InGaZnO₄ quenched into the amorphous state at 270 K ps⁻¹, O atom (bonded to 1 In, 2 Ga and 1 Zn; 3.96 Å from the defect) at interstitial H (charge +1; as a hydroxyl; nearest metals Ga at 2.4 Å, In at 2.6 Å, In at 2.8 Å, Zn at 2.9 Å and Ga at 3.1 Å); LAK on r2SCAN geometries (remark: such values missed their lab check; a learned potential made the glass); quadrupole coupling C_Q of ¹⁷O: -2.89 MHz